1. orthorhombic TaNiGe in Pnma, (001) slab, 7.1-Å-thick slab: HSEsol (remark: doubtful: it includes the strain energy of another functional's geometry) surface energy 2.97 J/m²